First-principles data

r2SCAN predicts that ThTa2O7 (C2/m, no. 12) has a volume of 12.5 Å^3/atom.